* amorphous In-Ga oxide (In:Ga = 1:2), O atom (of those within 4 Å) whose 1s level changes most at interstitial H (charge -1): LAK ΔSCF on r²SCAN geometries (remark: not checked against measurements; a learned potential made the glass; some sites include a lasting rearrangement of the glass; most sites probably have a lower form) O 1s XPS BE shift variability between sites (1 SD, n = 32) 0.53 eV